Computed values

According to r²SCAN, CdSnAsSb in I212121 has a lattice constant a of 6.317 Å, a unit-cell edge length b of 6.387 Å and a unit-cell edge length c of 12.52 Å.
According to r²SCAN, zinc substituting for copper in Ba2RhCu2 in R-3m (substituted fraction x = 1/14) has a lattice constant a of 4.341 Å, a unit-cell edge length c of 28.43 Å, an average distance from the dopant site to its 10 nearest neighbors of 2.863 Å and a relative change in volume per atom of 0.371 %.